First-principles data

Q: What does DFT (r2SCAN) give for a Ga atom (bonded to 5 O; to 4 O without the defect; 3.77 Å from the defect) at interstitial H (charge -1; as H on metal; nearest metals Ga at 1.6 Å, Zn at 2.1 Å, Ga at 2.7 Å, Ga at 3.1 Å and Ga at 3.2 Å) in amorphous InGaZnO_x (In/Ga/Zn molar ratio 1/2/1) (remark: not checked against measurements; a learned potential made the glass; usually not the lowest form at this charge; includes a lasting rearrangement of the glass; without the cell's charged background, about 0.2 eV higher per unit of positive charge; with the core hole its sign may differ)?
A: The initial-state contribution to the Ga 1s binding energy shift from the average over Ga atoms in the defect-free film is -0.10 eV and the initial-state ΔBE(Ga 1s) vs. the same atom without the defect is -0.19 eV.

Q: What does ωB97X-D3(BJ) give for the gas-phase ligand exchange MoO2Cl2 + Si2H6 → MoH(O)2Cl + SiH3SiH2Cl?
A: The interatomic distance R(Mo-H) of the newly created bond in the first product is 1.70 Å, the Mayer bond order of the new Mo-H bond in the first product is 0.93, the Mo Hirshfeld charge (first product) is 0.86 e, the length of the newly formed Si–Cl bond in the second product is 2.06 Å, the MBO of the newly formed Si–Cl bond in product 2 is 1.11 and the Hirshfeld charge of the reaction-site Si atom in the second product is 0.25 e.

Task: estimate the ωB97M-V//ωB97X-D3(BJ) result for gaseous InHEt (name: ethylhydridoindium).
Answer: energy of the relaxed cation relative to the cation at the neutral geometry -1.00 eV and ΔE for anion relaxation from the neutral equilibrium structure -0.39 eV

Task: estimate the r2SCAN with semicore states result for an O atom (bonded to 2 In, 1 Ga and 1 Zn at 1.85 to 2.38 Å) in amorphous InGaZnO_x (In/Ga/Zn molar ratio 1/1/2) (defect-free, quenched sample 5) (remark: such values missed their lab check; a learned potential made the glass).
Answer: ¹⁷O QCC (C_Q) 3.42 MHz

Task: estimate the r2SCAN+rVV10 result for a regular indium–oxygen bond near the interface of amorphous SiO2 deposited on amorphous InGaZnO4 (model 2) (0.4 Å into the amorphous SiO2 from interface 1, total charge 0, reaction: In-O + HF → In-F + H-O) (remark: one path at one site in one model; the bonds that change differ from those named; not checked against measurements).
Answer: ETS − EIS 1.20 eV

Task: estimate the r2SCAN+rVV10 result for the removal of one surface atom as SiCl4(g) on α-quartz SiO2(0001) after exchange of 7.0 O/nm² for Cl at a Cl:O ratio of 2:1, starting from the bare siloxane termination (1.44 nm² cell) (remark: not checked against measurements; a rebuilt layer, which a real surface needn't reach; an upper bound).
Answer: minimum removal energy over the sites sampled, any ligands coming from the surface 3.67 eV

Q: What does r2SCAN (VASP) give for substitutional Ti on the Si site at the (4,4) quadruple Shockley stacking fault on the (0001) plane in carborundum (SiC) (P6_3mc, no. 186) (4H polytype, Zhdanov numbers counted towards the Si face, charge 0)?
A: The defect relaxation volume away from the fault, in the bulk-like region is 5.4 Å3.

Q: What does r2SCAN with semicore states give for an O atom (bonded to 1 In, 1 Ga and 1 Zn at 1.82 to 2.14 Å) in low-density a-InGaZnO4 (ρ = 5.53 g/cm³) (defect-free, quenched sample 6) (remark: such values missed their lab check; a learned potential made the glass; the sign means little, as η is near 1)?
A: The ¹⁷O QCC (C_Q) is 4.72 MHz.

Task: estimate the ωB97M-V/C-PCM//B3LYP-D4 result for the transformation of SiF2(SiH3)2 plus H2O2 into SiF2(SiH3)(OSiH3) plus H2O under aqueous conditions (undissociated molecules at 1 mol/L in pure water, no explicit solvent) (remark: checked against only a few measurements).
Answer: ΔrG(25 °C) -552.3 kJ mol⁻¹

Q: What does ωB97M-V/SMD//B3LYP-D4 give for the second transition state in the aqueous cleavage of the Si-C bond of SiF3-CH3 (a cluster model of a low-k organosilicate) by HF (2 further explicit waters, etchant at 1 mol/L, associative path; at this point: Si-O forms, Si-C breaks and 2 H transfers)?
A: The Wiberg bond index (WBI) for the Si-C bond to the departing group is 0.45, the q_IAO(central Si) is 2.04 e and the partial charge on the leaving carbon from intrinsic atomic orbital analysis is -0.87 e.

Task: estimate the scalar-relativistic r2SCAN result for an isolated neutral He–Ru atom pair (lowest electronic state found, classical scattering by the repulsive part of the potential, Ru striking He at rest, by laboratory energy) (remark: not checked against measurements).
Answer: Sn(E = 2625 eV) 294 eV Å², Sn(E = 7875 eV) 459 eV Å², Sn(E = 26251 eV) 637 eV Å² and Sn(E = 78753 eV) 675 eV Å²

Task: estimate the rev-vdW-DF2 result for CHNH* → HCN* + H* on W(110) (remark: this method missed its lab check).
Answer: forward activation barrier from the adsorbed reactant 1.00 eV

Task: estimate the hybrid DFT (HSE06) result for a Cr(La) center in A-type lanthanum sesquioxide (in its lowest form at each charge) (remark: not checked against measurements).
Answer: V_rel (q = -1, EF = VBM) -2.0 Å3 and V_rel (q = -1, EF = CBM) -2.9 Å3

Q: What does LAK on r2SCAN geometries give for an O atom (bonded to 1 Ga and 3 Zn; to 1 Ga and 2 Zn without the defect; 3.56 Å from the defect) at an O vacancy holding two H (charge 0; as two H on metals; the missing O was bonded to 1 Ga and 3 Zn; nearest metals Zn at 2.0 Å, Zn at 2.1 Å, Ga at 2.6 Å, Zn at 2.8 Å and Zn at 3.3 Å) in amorphous InGaZnO_x (In/Ga/Zn molar ratio 1/3/6) (remark: such values missed their lab check; a learned potential made the glass)?
A: The ¹⁷O QCC (C_Q) is 3.24 MHz.

Task: estimate the a collision-limit estimate on PBE0-D3(BJ) result for the gas-phase reaction HfCl3(hmds) → HfCl3 + hmds (hmds: bis(trimethylsilyl)amido) (remark: not checked against measurements).
Answer: log10 of the upper-bound first-order rate constant (s⁻¹) in the high-pressure limit at 200 °C -30.8, log10 of the upper-bound first-order rate constant (s⁻¹) in the high-pressure limit at 300 °C -21.8 and log10 of the upper-bound first-order rate constant (s⁻¹) in the high-pressure limit at 400 °C -15.5

Q: What does r2SCAN+rVV10 give for polar orthorhombic (Pca21) HfO2 with Lu on 6.25% of the cation sites and compensating vacancies on 1.56% of the O sites ((001) film at 0% biaxial strain, one quasi-random Hf30Lu2O63 cell, single domain, axis 1 the long one and 3 along the polarization as counted from fluorite) (remark: not checked against measurements)?
A: The elastic stiffness coefficient c44 (Voigt notation) is 92 GPa, the elastic stiffness coefficient c55 (Voigt notation) is 89 GPa and the elastic stiffness coefficient c66 (Voigt notation) is 127 GPa.

Q: What does r2SCAN+rVV10 give for polar orthorhombic (Pca21) HfO2 with N on 1.56% of the anion sites and F on 1.56% of the anion sites (stress-free, Hf32O62NF cell)?
A: The crystallographic density is 10.534 g/cm³ and the effective frequency of the polar phonons is 313 cm^-1.

Q: What does r2SCAN + T-matrix and Boltzmann transport give for a Ga(Al) center in aluminium arsenide (AlAs) (neutral, 1e20 defects/cm³) (remark: this method missed its lab check)?
A: The avg. phonon-defect relaxation rate 1/τ_def (f = 0.5 THz) is 0.0054 ns⁻¹, the avg. phonon-defect relaxation rate 1/τ_def (f = 1 THz) is 0.11 ns⁻¹, the avg. phonon-defect relaxation rate 1/τ_def (f = 1.5 THz) is 0.85 ns⁻¹, the avg. phonon-defect relaxation rate 1/τ_def (f = 2 THz) is 6.4 ns⁻¹, the avg. phonon-defect relaxation rate 1/τ_def (f = 3 THz) is 32 ns⁻¹ and the avg. phonon-defect relaxation rate 1/τ_def (f = 4 THz) is 17 ns⁻¹.

Task: estimate the DFT-PBEsol result for Be-substituted rocksalt MgO (5 Be_Mg per 16-f.u. cell) (one quasi-random cell, stress-free, space group P1, pseudocubic axes a ≤ b ≤ c) (remark: the same calculation in r2SCAN+rVV10 missed its lab check).
Answer: frequency of the a-polarised soft phonon 126 cm^-1, soft TO mode frequency for E ∥ b 187 cm^-1, soft-mode frequency ωs in the c direction 220 cm^-1, Δε_soft/ε_ion along a 0.37, Δε_soft/ε_ion along b 0.13 and soft-mode fraction of the ionic dielectric constant along c 0.11

Q: What does transition-state theory on CCSD(T)//PBE0-D3(BJ) with Lindemann falloff give for the gas-phase reaction Hacac → CH3C(O)CHCCH2 + H2O (Hacac: acetylacetone (enol)) (remark: the same calculation in ωB97M-V missed its lab check on main-group rates)?
A: The log10 of the rate constant in s⁻¹ at 300 °C in 100 Pa of N2 is -21.3.

Task: estimate the B2GP-PLYP-D3(BJ)//ωB97X-D3(BJ) result for the gas-phase dissociative ionization e⁻ + Co(acac) → Co + acac⁺ (rearranged) + 2 e⁻ (acac: acetylacetonato) (remark: not checked against measurements; spin-contaminated; an electronic state is unsure).
Answer: thermodynamic threshold (T = 0 K) 11.59 eV

Q: What does r2SCAN+rVV10 give for a 5-layer stack of WS2 in AbA BcB CaC AcA BaB stacking (sites lettered from the bottom, anions in capitals)?
A: The lattice constant set equal to that of the freestanding monolayer is 3.173 Å.

Q: What does DFT-PBEsol give for B2 TlCa (r2SCAN structure)?
A: The average Fermi velocity is 9.68 ×10⁵ m/s.

Q: What does optB88-vdW//rev-vdW-DF2 give for splitting of chemisorbed CH3CH(CH3)NCHCH3 into adsorbed CH3CH(CH3)NCCH3 and a hydrogen adatom on Si-terminated CoSi2(111) (remark: the same calculation in rev-vdW-DF2 missed its lab check; the barrier may be too low, as DFT didn't follow the whole path)?
A: The forward activation barrier from the adsorbed reactant is 0.61 eV and the ETS − E(gas-phase reactant) is -0.67 eV.

Q: What does HSE06+rVV10 on r2SCAN+rVV10 geometries give for lone Cs atom on a substrate-free pristine 1H-MoSe2 single layer (remark: not checked against measurements)?
A: The cross-layer diffusion barrier starting at the landing site is 9.96 eV.

Q: What does r2SCAN+rVV10 give for a freestanding (210)-oriented brookite (Pbca) TiO2 film 4 cation layers thick (indexed on a 9.2 × 5.4 × 5.1 Å cell, bare) (remark: not checked against measurements)?
A: The cation layer 1–2 spacing (surface layer = 1, avg. of both sides) is 3.492 Å and the cation layer 2–3 spacing (surface layer = 1, avg. of both sides) is 3.476 Å.

Task: estimate the RPBE//rev-vdW-DF2 result for Ir(111) with adsorbed CHCF2 (remark: the same calculation in rev-vdW-DF2 missed its lab check).
Answer: formation energy referenced to gas-phase CH4, HF and H2 3.79 eV

Task: estimate the harmonic transition-state theory on r2SCAN+rVV10//rev-vdW-DF2 result for the reaction Rh(C2H4)2(Cp)* → Rh(C2H4)2* + (Cp)* on Si-terminated MnP-type RhSi(011) (axes b < a < c) (remark: the same calculation in rev-vdW-DF2 missed its lab check on barriers; DFT didn't follow the whole path; the saddle is mainly another motion than the bond's breaking).
Answer: log₁₀ of the forward rate constant kf (s⁻¹) at 200 °C 6.9, log₁₀ of the forward rate constant kf (s⁻¹) at 300 °C 8.0, log₁₀ of the forward rate constant kf (s⁻¹) at 400 °C 8.9, log10 of the backward rate constant in site⁻¹ s⁻¹ at 300 °C and unit coverages -8.1 and log10 γ at 300 °C, γ = reaction probability per gas-surface collision -0.8

Q: What does HISS + transition-state theory with a kT/h prefactor give for a Si dangling bond (backed by three Si, a centre of the Pb family) near the interface of SiO2/Si(001) interface (model 2) (1.2 Å into the Si from interface 2, total charge 0, reaction: Si-H + H′2 → Si-H′ + HH′) (remark: one path at one site in one model; the reactants have a lower arrangement; the same calculation in HSE06 missed its lab check)?
A: The log10 of the forward rate constant (s⁻¹) from the ZPE-corrected barrier at 125 °C is -19.4 and the log10 of the forward rate constant (s⁻¹) from the ZPE-corrected barrier at 400 °C is -6.0.

Task: estimate the RPBE//rev-vdW-DF2 result for the formation of SiClF2* and an adsorbed chlorine atom from SiCl2F2* on silicon-terminated C49-type TiSi2(021) (Miller indices for a < c < b) (remark: not checked against measurements).
Answer: energy of reaction with all species adsorbed separately -0.63 eV

Task: estimate the r2SCAN+rVV10//rev-vdW-DF2 result for the reaction WCl5(g) + 9/2 SiH2I2(g) → WSi2(s) + 5/2 SiCl2(g) + 9 HI(g) (remark: this method missed its lab check, putting depositions too far uphill).
Answer: reaction energy from total electronic energies 5.94 eV, ΔrG at 200 °C, pi = 1 bar for every gas 1.80 eV, ΔrG at 300 °C, pi = 1 bar for every gas 1.05 eV and ΔrG at 400 °C, pi = 1 bar for every gas 0.29 eV

Q: What does DFT-PBEsol give for HgNa (Cmcm, no. 63) (r2SCAN structure, axes c < a < b)?
A: The average Fermi velocity is 8.73 ×10⁵ m/s.